r²SCAN gives SrEuIr₄Ge₄ in Cmmm, orthorhombic a lowest optical-branch frequency at the BZ center (negative for an imaginary mode) of 78.49 1/cm. PBEsol predicts that monoclinic AlNbO₄ has a lowest optical-branch frequency at the BZ center (negative for an imaginary mode) of 120.2 1/cm, a mean electronic dielectric constant ε_∞ of 4.192 and a directionally averaged long-wavelength refractive index of 2.047. r2SCAN+D3(BJ) predicts that Al2B3N5 in I-4m2 (at 2 GPa) has a lowest optical-branch frequency at the BZ center (negative for an imaginary mode) of 222.2 1/cm, a mean electronic dielectric constant ε_∞ of 4.491, a directionally averaged long-wavelength refractive index of 2.119 and a birefringence (n_e − n_o) of -0.016. PBEsol gives Zr2GaP in R-3m a lowest optical-branch frequency at the BZ center (negative for an imaginary mode) of 159.3 1/cm.